Q: What does RPBE give for nickel monoaluminide (Pm-3m) (under (110)[1-10] shear, all other stress components relaxed) (remark: not checked against measurements; in r2SCAN an instability sets in before the peak)?
A: The engineering shear strain at the peak stress is 52.5 %.

Q: What does r²SCAN ΔSCF on r²SCAN+rVV10 geometries give for a surface Ge atom (bonded to 3 Ge, and to Cl of the adsorbate; 0.6 Å below the adsorbate-free surface's top heavy atom; one of 3 alike) beside reacted GeCl4 (split into Cl2Ge (on Ge) and 2 × Cl (on Ge)) on bare Ge(100) p(2×2) surface with tilted dimers (θ = 0.78 nm⁻²) (remark: its lab check passed, but had no case like this; a 3p hole stands in for the 3d one; other products may be lower)?
A: The core-level Ge 3d5/2 binding energy (from the vacuum level of the adsorbate-free surface, calibrated to one measured line) is 34.29 eV, the core-level Ge 3d5/2 binding-energy shift (relative to the substrate's own line) is 0.49 eV, the initial-state part of the Ge 3d5/2 shift (relative to the substrate's own line) is 0.50 eV and the final-state (screening) part of the Ge 3d5/2 shift (relative to the substrate's own line) is -0.01 eV.

Q: What does harmonic transition-state theory on RPBE//rev-vdW-DF2 give for the reaction TiCl4* → TiCl3* + Cl* on Al-terminated γ-TiAl(110) precovered with 3.7 CH3CH(CH2)CH3 per nm² (1.37 nm² surface supercell) (remark: the layer rearranges into a higher form than its reference, and a lower one may exist; the barrier may be too high, as the path starts above the reactants' lowest state; the surface itself rearranges; may include a further rebuilding of the surface; may be too fast, as any rise to the separated fragments isn't counted; the reactant is unbound in this method, so this means little)?
A: The log10 of the forward rate constant in s⁻¹ (200 °C) is 12.5, the log10 of the forward rate constant in s⁻¹ (300 °C) is 12.7 and the log10 of the forward rate constant in s⁻¹ (400 °C) is 12.9.

Task: estimate the RPBE//r²SCAN+rVV10 result for the reaction OH* → O* + H* (decomposition of an adsorbed fragment; the group's H moves to a surface N atom that is three or more bonds from its site, and its O atom bonds to a surface In atom that is two bonds from its site) at two bonded surface atoms (In-OH and N-H) on InN (11-20) surface, otherwise clean (surface cell area 1.40 nm²) (remark: r2SCAN+rVV10 missed its lab check on barriers; the reference surface relaxed to a lower form).
Answer: activation barrier 0.84 eV and reverse barrier 0.24 eV

Task: estimate the rev-vdW-DF2 on r²SCAN+rVV10 geometries result for one Se atom on free-standing graphene with a 21.8° tilt boundary of pentagons and heptagons (remark: barely checked against measurements).
Answer: binding energy (at its deepest site, against the free atom, positive if bound) 1.12 eV

Task: estimate the HSE06 result for the O vacancy paired with W on the Hf site in monoclinic hafnium oxide (3-fold Hf-coordinated O site, mean distance 2.08 Å, total magnetic moment 1 μB for q = +3 and 2 μB for q = +2) (remark: the spin is unsure; the pair isn't bound at some charges; the host also self-traps holes; such values missed their lab check).
Answer: emission width at 0 K (hole capture at charge +2) 0.53 eV

Task: estimate the HSE06 result for V_In–2H complex near the interface of a-HfO<sub>2</sub> on a-In<sub>2</sub>O<sub>3</sub> (3.0 angstroms inside the In<sub>2</sub>O<sub>3</sub> (amorphous) from interface 1) (remark: one site in one model).
Answer: net spin moment (charge state 0) 1 μB and largest Hirshfeld spin of one atom, on O (charge state 0) 0.69 μB

Task: estimate the r²SCAN+rVV10 result for a surface Al atom (bonded to 9 Al, and to Si of the adsorbate; 0.2 Å above the adsorbate-free surface's top heavy atom) beside the adsorbed product of the step SiH4 → SiH3* + H* on bare Al(111) (coverage 0.91 per nm²) (remark: the product may have lower forms).
Answer: shortest bond length Al-Al 2.82 Å, longest bond length Al-Al 2.96 Å and bond length Al-Si (to the adsorbate) 2.50 Å

Q: What does ωB97M-V/SMD//B3LYP-D4 with 12 explicit outer waters and a learned potential's vibrations give for the aqueous conversion of [Fe(CH2N5)2(H2O)4] (octahedral, quintet, ligand bound by 2 ring N) to [Fe(CH2N5)(CH3N5)(OH)(H2O)3] (octahedral, quintet, ligand bound by 2 ring N, protonated at ring N) (balanced by liquid water; ligand, in any protonation state: 5-aminotetrazolate) (remark: not checked against measurements; unsure by about 10 kJ/mol)?
A: The standard Gibbs energy change at 25 °C is 10.0 kJ/mol.

Task: estimate the r²SCAN ΔSCF on r²SCAN+rVV10 geometries result for a C atom (bonded to 3 H and C; C-C 1.50 Å; one of 2 alike) of intact adsorbed (3-aminopropyl)triethoxysilane on adsorbate-free Ru(0001) (θ = 0.63 nm⁻²) (remark: not checked against measurements).
Answer: core-level C 1s binding-energy shift (relative to C bonded to 3 H and C in gaseous APTES, after adding the adsorbate-free surface's work function) -0.18 eV, initial-state part of the C 1s shift (relative to C bonded to 3 H and C in gaseous APTES, after adding the adsorbate-free surface's work function) 1.81 eV and final-state (screening) part of the C 1s shift (relative to C bonded to 3 H and C in gaseous APTES, after adding the adsorbate-free surface's work function) -1.99 eV

Task: estimate the rev-vdW-DF2 result for interstitially dissolved N in the subsurface region of Ti<sub>5</sub>Si<sub>3</sub>(0001) terminated by Si and Ti (areal nitrogen concentration 2.1 nm⁻², lowest-energy configuration with the atom 2.15–4.3 Å below the surface).
Answer: largest displacement of a host atom 0.10 Å and strain energy of the host lattice 0.24 eV

Task: estimate the r²SCAN result for the pure Ag (fcc) Σ9 (221)[1-10] symmetric tilt boundary (0 K tensile test along the boundary normal without Poisson contraction, 80-site bicrystal, smallest width 5.8 Å, boundary separation 14 Å, cutoff energy 450 eV, strain referenced to the pristine bicrystal length, tensile positive) (remark: a rearranged structure's, as it has already given way in part).
Answer: normal stress (at 12% strain) 7.4 GPa, normal stress (at 15% strain) 8.0 GPa and normal stress (at 18% strain) 8.8 GPa

Q: What does HSE06 on r²SCAN geometries give for a Ga atom (with a share of the trapped electrons; neighbours O at 1.87, 1.94 and 1.98 Å; nearest metal Ga at 2.43 Å; 1.41 Å from the defect) at an O vacancy (charge 0; the missing O was bonded to 3 Ga; nearest metals Ga at 1.4 Å, Ga at 1.6 Å, Ga at 2.3 Å, Ga at 3.1 Å and Ga at 3.6 Å) in amorphous Ga<sub>2</sub>O<sub>3</sub> (a-Ga<sub>2</sub>O<sub>3</sub>) (remark: such values missed their lab check; a learned potential made the glass; the sign means little, as η is near 1)?
A: The quadrupole coupling C_Q of ⁷¹Ga is 18.9 MHz and the field-gradient asymmetry η is 0.90.

Q: What does r²SCAN+rVV10 give for a lone iridium adatom on the bare (-111) facet of monoclinic-phase ZrO<sub>2</sub> (not reacted with the substrate) (remark: this method missed its lab check; rests on an intact structure that is metastable against reacting with the surface)?
A: The binding energy against the free atom (positive if bound) is 3.11 eV.

Q: What does RPBE give for a bismuth adatom on tungsten (211) (remark: the same calculation in r2SCAN+rVV10 missed its lab check on metal adatoms)?
A: The adsorption energy from the free atom (negative if bound) is -4.101 eV.

Q: What does HISS give for a Si vacancy near the interface in a Hf<sub>0.5</sub>Zr<sub>0.5</sub>O<sub>2</sub>/SiO<sub>2</sub>/Si(001) stack (4-fold Si-coordinated site in Si, 1.7 Å away from interface 1, where the upper Si(001) face meets SiO<sub>2</sub>) (remark: one site in one model; a nearby site is lower; a lower state of another sort isn't counted; includes a wider rearrangement of the stack; not converged with the cell's size; the same calculation in HSE06 missed its lab check)?
A: The effective correlation energy U (charge -1) is 0.00 eV.